Simulation summary

We ran hybrid DFT (HSE06) on M-type TaLuO₄ and found that its calculated Eg^dir is 5.90 eV. We ran hybrid DFT (HSE06) on Tl2MgCl4 (Cmce) and found that its calculated Eg^dir is 5.00 eV and its bandgap calculated with spin–orbit coupling (SOC) is 4.56 eV.